First-principles data

| compound | space group | system | theory | remark | result |
|---|---|---|---|---|---|
| amorphous gallium zinc oxide with an atomic Ga:Zn ratio of 5:1 | - | O atom (bonded to 3 Ga at 1.83 to 1.96 Å), defect-free, quenched sample 7 | HSE06 on r2SCAN geometries | such values missed their lab check; a learned potential made the glass | quadrupole coupling C_Q of ¹⁷O 5.42 MHz |
| hydroxylated monoclinic HfO2(-111) with terminal and bridging OH densities of 2.3 and 2.3 nm⁻² respectively | - | band of the rock of CH3 bonded to Al (mixed with the rock of CH3 bonded to Al and Hf; 2 modes per cell) at the reacting site after the step O-H* + AlMe3 → O-AlMe2* + CH4, 1.3 nm² cell | rev-vdW-DF2 | such values missed their lab check in r2SCAN+rVV10; the product may have lower forms | harmonic wavenumber (intensity-weighted mean) 672 cm-1 |
| Au diffusion within the Σ5 symmetric tilt grain boundary with (310) boundary plane and [001] tilt axis in fcc Rh | - | - | DFT (PBEsol) | the same calculation in r2SCAN missed its lab check; may depend on the cell's width | migration barrier of the Au interstitial or interstitialcy (along [001]) 0.90 eV; migration barrier of the Au interstitial or interstitialcy (along [1-30]) 1.11 eV |
| H loss from SiH2Cl2* to give SiHCl2* and H* on the Si-terminated (10-12) facet of TaSi2 already carrying 17.7 Ta adatoms per nm² | - | 1.53 nm² cell | harmonic transition-state theory on RPBE//rev-vdW-DF2 | the layer has a lower arrangement that the search missed; the barrier may be far too high, as the path may not begin at the reactant's lowest pose; the saddle is mainly another motion than the bond's breaking; further bonds break past the saddle | log10 of the reaction probability per collision from the gas (300 °C) -4.5 |
| Ce-alloyed polar Pca2₁ HfO2 with Ce on 6.25% of cation sites | - | (001) film at +1% biaxial strain, one quasi-random Hf30Ce2O64 cell, uniform polarization reversal with oxygen crossing the cation planes, through Pbcm | DFT (PBEsol) | the same calculation in r2SCAN+rVV10 missed its lab check; real films switch at far lower fields | intrinsic coercive field from the path's steepest slope (forward) 16.9 MV/cm; intrinsic coercive field from the path's steepest slope (backward) 16.9 MV/cm |
| the reaction Ru(PhEt)(chd)* → Ru(PhEt)* + chd* on Ru(10-11) | - | PhEt: ethylbenzene, chd: 1,3-cyclohexadiene | harmonic transition-state theory on optB88-vdW//rev-vdW-DF2 | the same calculation in rev-vdW-DF2 missed its lab check on barriers; an adsorbed state has a lower form, perhaps behind a barrier; only an estimate, as no saddle converged | log10 of the forward rate constant in s⁻¹ (200 °C) -11.6; log10 of the forward rate constant in s⁻¹ (300 °C) -7.1; log10 of the forward rate constant in s⁻¹ (400 °C) -3.9 |
| clean In0.5Ga0.5As(110) surface | - | etch step *InF + HF(g) → *InF-F + H (on 1 As) (HF splitting its H-F bond; once the site has reacted with 1 HF), 1.46 nm² cell | r2SCAN+rVV10 | the alloy is an ordered stand-in; the saddle covers only a later part of the step | change in the cell's outward dipole (at the transition state, from the surface before the step) -0.02 e Å |
| initially bare Si(111), with adatoms and rest atoms (2×2), then modified (added H: 1.3 per nm²) | - | recoil ejection of SiH from the surface, kick along the outward normal to the group SiH as a whole, which has 3 Si-Si bonds to the surface and whose Si lies 1.49 Å below the highest atom, 1.54 nm² cell at 0 K, one trajectory after a recoil of 9.114 eV | r2SCAN molecular dynamics | - | gain in potential energy (at 7.05 fs) 1.01 eV; gain in potential energy (at 14.73 fs) 3.26 eV; gain in potential energy (at 23.81 fs) 5.16 eV; gain in potential energy (at 35.09 fs) 6.03 eV; gain in potential energy (at 50.49 fs) 6.56 eV; gain in potential energy (at 70.29 fs) 7.42 eV |
| Ge(100)-2×1 with the dangling bond of every dimer atom saturated by one H | - | etch step (*Ge)GeBr3 → *GeBr + GeBr2(g) (GeBr2 leaving; once the site has reacted with 2 HBr), 1.28 nm² cell | HSE06-D3(BJ)//r2SCAN+rVV10 | its k-points omit Γ, so the gap may be too wide | computed gap of the thin slab with its surface states (before the step) 1.73 eV; highest occupied level of the slab (before the step, relative to vacuum) -5.65 eV; lowest unoccupied level of the slab (before the step, relative to vacuum) -3.92 eV |
| Ru1 Si1 | Pm-3m, #221 | vacancy-mediated migration of Zn, on Si's site, paired with a vacancy of Si | PBEsol on r2SCAN geometries | not checked against measurements; activation energies built on it missed their lab check | migration barrier (in all three dimensions) 1.97 eV; top of the highest hop in which the guest moves (above the lowest guest-vacancy pair) 1.97 eV |
| θ-Al2O3 | C2/m | Mg on Al's site, charge +1, spin 1, on the Al site with 6 O at a mean 1.93 Å, about Cs symmetry, nucleus: O with 3 Al at 1.77 to 1.90 Å, 3.06 Å from the atom with the most spin | r2SCAN on HSE06 geometries | in a test radical the isotropic part was over 25% off the all-electron value | isotropic ¹⁷O hyperfine coupling a -3.60 MHz; axial ¹⁷O hyperfine coupling b (A∥ = a + 2b) -3.87 MHz |
| W | Im-3m, #229 | Ca dissolved | DFT (r2SCAN) | this method missed its lab check on differences between solutes | equilibrium activation energy of diffusion by vacancies, from its most stable site 5.05 eV |
| ordered Ga0.5Al0.5Sb | P-4m2, #115 | W_Ga, an ordered alloy, in the growth that favours it most, with chemical potentials relative to the elements of 0 eV for W and -0.41 eV for Ga | r2SCAN+rVV10 with HSE06 band edges | not checked against measurements | formation energy with Fermi level at valence band top (charge +1) 3.04 eV; formation energy with Fermi level at valence band top (charge 0) 3.72 eV; formation energy with Fermi level at valence band top (charge -1) 4.83 eV; formation energy with Fermi level at valence band top (charge -2) 6.44 eV; formation energy with Fermi level in mid gap 3.58 eV |
| Al1 Ni1 | Pm-3m, #221 | fluorine substituting for nickel at an off-centre position, CsCl type structure, 108-site supercell | DFT (r2SCAN) | - | middle principal value of the elastic dipole tensor 2.8 eV; highest principal value of the elastic dipole tensor 6.4 eV |
| γ-polytype InSe (R3m) where Si occupies 3.12% of the In sites, dopant density 5.3 × 10²⁰ cm⁻³ | - | bulk layered crystal, periodic array of neutral dopants, site beside 3 Se and 1 In (in its layer's upper half, along z), at the undoped r2SCAN+rVV10 lattice, site symmetry 3m, no spin-orbit coupling | LAK on r2SCAN+rVV10 geometries | the same calculation in HSE06 missed its lab check; another form is close in energy, and other methods may prefer it; the sampled k-points may miss some valleys | optical effective mass of the electrons 0.368 m_e; unscreened plasma energy 1.41 eV |
| gas-phase ion-pair formation e⁻ + Te(NEt2)(OH) → Te(NEt2)⁺ + OH⁻ + e⁻ | - | - | ωB97M-V//ωB97X-D3(BJ) | not checked against measurements; a ground state's spin is unsure; spin-contaminated | thermochemical threshold energy at 0 K 8.33 eV |
| ordered Hf0.5Zr0.5O2 | Pc, #7 | Ga_Hf–Ga_Hf, polar orthorhombic phase, Hf and Zr in alternate (001) planes, charge -1, spin 1/2, about C1 symmetry, nucleus: Ga with 6 O at 1.90 to 2.16 Å, part of the defect, 1.9 Å from the atom with the most spin | hybrid DFT (HSE06) | this charge is never the stable one; the isotropic part lacks core polarization | isotropic ⁶⁹Ga hyperfine coupling a -114 MHz; axial ⁶⁹Ga hyperfine coupling b (A∥ = a + 2b) 1.03 MHz |
| amorphous gallium zinc oxide with an atomic Ga:Zn ratio of 1:2 | - | O atom (bonded to 1 Ga and 2 Zn; 3.18 Å from the defect) at interstitial H (charge -1; as H on metal; nearest metals Zn at 1.6 Å, Zn at 2.0 Å, Zn at 2.7 Å, Zn at 2.9 Å and Zn at 3.0 Å) | DFT (r2SCAN) | not checked against measurements; a learned potential made the glass; usually not the lowest form at this charge; includes a lasting rearrangement of the glass; without the cell's charged background, about 0.2 eV higher per unit of positive charge; with the core hole its sign may differ | initial-state O 1s binding-energy shift (relative to its element's mean in the defect-free film) -0.04 eV; initial-state O 1s binding-energy shift (relative to the same atom without the defect) 0.16 eV |
| free-standing 8-cation-layer (11-20) slab of hexagonal P-3m1 La2O3 | - | indexed on a 3.9 × 3.9 × 6.1 Å cell, with 4 H2O taken up on each face per 41 Å² cell | r2SCAN+rVV10 | not checked against measurements; some molecules are loosely bound and turn easily; sensitive to the arrangement of H | mean cation Bader charge in cation layer 1 (counted from the face with the higher vacuum level) 2.16 e; mean cation Bader charge in cation layer 2 (counted from the face with the higher vacuum level) 2.10 e; mean cation Bader charge in cation layer 3 (counted from the face with the higher vacuum level) 2.08 e; mean cation Bader charge in cation layer 4 (counted from the face with the higher vacuum level) 2.08 e; mean cation Bader charge in cation layer 5 (counted from the face with the higher vacuum level) 2.08 e; mean cation Bader charge in cation layer 6 (counted from the face with the higher vacuum level) 2.08 e |
| rutile GeO2 | - | V_O–Si_Ge, charge +1, spin 1/2, about C2v symmetry | PBEsol on HSE06 geometries | this charge is never the stable one | net spin on all the Ge atoms 0.48 electrons; net spin on all the O atoms 0.49 electrons; net spin on all the Si atoms 0.03 electrons |
| TaF5 + CH3SH → Ta(CH3S)F4 + HF (gas-phase protonolysis) | - | - | CCSD(T)//ωB97X-D3(BJ) | the same calculation in ωB97M-V missed its lab check on transition metals' reaction enthalpies | reaction enthalpy at 298 K 60.3 kJ/mol |
| SiO2/GaN system (polar GaN orientations) | - | Si atom (bonded to 2 O at 1.57 to 1.67 Å, 1 N at 1.80 Å and 1 Si at 2.37 Å; 1.5 Å from the defect's centre; 1.0 Å into the amorphous SiO2 from the interface at the N face (000-1) of GaN) at an O vacancy (charge 0; 1.3 Å into the amorphous SiO2 from the interface at the N face (000-1) of GaN) in a stack | PBEsol ΔSCF on HSE06 geometries | atoms' shifts narrowly missed their lab check; one small model of the interface; the frozen core made Si's shifts 12% too large in test molecules | core-level Si 2p binding-energy shift (relative to the same atom without the defect) -0.76 eV; initial-state part of the Si 2p shift (relative to the same atom without the defect) -0.35 eV; final-state (screening) part of the Si 2p shift (relative to the same atom without the defect) -0.41 eV |
| surface reaction MoF6* + SiI3* → MoF5* + SiFI3* on the mixed Mo/Si-terminated (110) surface of tetragonal MoSi2 | - | - | r2SCAN+rVV10//rev-vdW-DF2 | the same calculation in rev-vdW-DF2 missed its lab check; the path may rise further; only an estimate, as no saddle converged | activation barrier from the separately adsorbed reactants 0.63 eV |
| the gas-phase protolysis SiH2IOH + H2O → SiH2(OH)2 + HI | - | - | ωB97M-V//ωB97X-D3(BJ) | - | Eckart tunneling factor at the highest transition state (100 °C) 1; Eckart tunneling factor at the highest transition state (200 °C) 1; Eckart tunneling factor at the highest transition state (300 °C) 1; Eckart tunneling factor at the highest transition state (400 °C) 1 |
| clean MgO(100) | - | surface O atom (bonded to 4 Mg, and to Zr of the adsorbate; 0.4 Å above the adsorbate-free surface's top heavy atom) beside intact adsorbed Zr(NMe2)4, coverage 0.71 per nm² | r2SCAN+rVV10 | - | shortest bond length O-Mg 2.16 Å; longest bond length O-Mg 2.23 Å; bond length O-Zr (to the adsorbate) 2.27 Å |
| bare GaN(10-10) | - | ordered monolayer of the phosphonic acid C6H2F5O3P (R-PO(OH)2 → RPO3H* + H*, R = pentafluorophenyl, H* on a surface anion) | r2SCAN+rVV10 on rev-vdW-DF2 geometries | not checked against measurements; a small difference, which magnifies errors; at one density or more, protons moved, so the layer isn't quite the equation's product | reaction energy per added molecule (on going from 2.43 to 3.04 per nm², negative if favourable) -6.6 eV; reaction energy per added molecule (on going from 3.04 to 4.06 per nm², negative if favourable) -2.0 eV |
| organosilicate glass (SiCOH) with one methyl group to each Si (modelled as Si22C22O33H66) | - | one Kr atom, at one cell's bottleneck, centred 1.75 Å from the nearest atom of the undisturbed glass, closest contact Kr to H 2.79 Å, at the transition state | r2SCAN+rVV10 | the glass is a bond-switching model; the barrier is only a lower bound for its path; one of the path's saddles is unconfirmed, so the barrier may be too low | Bader charge of Kr 0.01 e; largest displacement of an atom of the glass 1.91 Å; strain energy of the glass 0.31 eV; strain energy that stays once the gas is removed 0.04 eV |
| CuCl2(001) | - | reaction Cu(NH2)* + Cl* → Cu vacancy + CuCl(NH2)(g) at a top Cu atom (originally bonded to 4 Cl), 1.67 nm² cell | RPBE//r2SCAN+rVV10 | not checked against measurements; a lower magnetic state may exist; its electronic state is in doubt | desorption energy of the etch product 1.29 eV |
| amorphous In-Ga-Zn oxide (In:Ga:Zn = 4:2:3) | - | O atom (neighbours In at 2.06 Å (which has 3 O), In at 2.15 Å (6 O), In at 2.18 Å (5 O), In at 2.23 Å (5 O); 4.28 Å from the defect) at an O vacancy holding one H (charge 0; as H on metal; the missing O was bonded to 2 In and 1 Zn; nearest metals Zn at 1.8 Å, In at 1.8 Å, In at 3.3 Å, Ga at 3.5 Å and In at 3.5 Å) | DFT (r2SCAN) | not checked against measurements; a learned potential made the glass; it may ionize in a larger cell; this form is never the stable one in HSE06 | isotropic ¹⁷O hyperfine coupling -81.0 MHz; principal ¹⁷O hyperfine value (smallest in size) -69.0 MHz; principal ¹⁷O hyperfine value (middle in size) -69.0 MHz; principal ¹⁷O hyperfine value (largest in size) -104 MHz |
| S_Si substitutional defect at the coincidence-site interface of tetragonal-phase MoSi2(110) and Ta-terminated WC-structured TaN(0001) | - | one solute atom per 0.71 nm², matched at 4:9 surface cells, rotated by 0.1°, TaN strained by 2.8% and 2.5% | DFT (r2SCAN) | not checked against measurements; an idealized interface, with no sites tried inside the TaN; the host has moments that may be an artifact; the conductor would break within itself first | free-surface segregation energy from a substitutional site in bulk MoSi2 (negative if bound) (solute on the MoSi2 fracture surface) -2.59 eV |
| bare Pd(111) | - | ordered monolayer of the phosphonic acid C6H7O3P (R-PO(OH)2 → RPO3H* + ½ H2, R = phenyl), 4.36 molecules per nm², 2 per cell | r2SCAN+rVV10 on rev-vdW-DF2 geometries | this kind of calculation missed its lab check; r2SCAN+rVV10's magnetism here may be an artefact; such changes were mostly too negative; without spin, though the layer may be magnetic | change in work function on coating -1.70 eV |
| amorphous In-Ga-Zn oxide (In:Ga:Zn = 3:2:1) | - | O atom (of a hydroxyl; neighbours Ga at 1.96 Å (which has 4 O), In at 2.17 Å (6 O); H at 0.973 Å; 0.97 Å from the defect) at interstitial H (charge -1; as a hydroxyl; nearest metals Ga at 2.5 Å, In at 2.6 Å, Zn at 2.6 Å, Zn at 3.0 Å and In at 3.1 Å) | HSE06 on r2SCAN geometries | such values missed their lab check; a learned potential made the glass; it may ionize in a larger cell; metals trap two of the electrons, and in HSE06 such forms are almost never as stable as charge +1; includes a lasting rearrangement of the glass | quadrupole coupling C_Q of ¹⁷O -6.23 MHz; field-gradient asymmetry η 0.64 |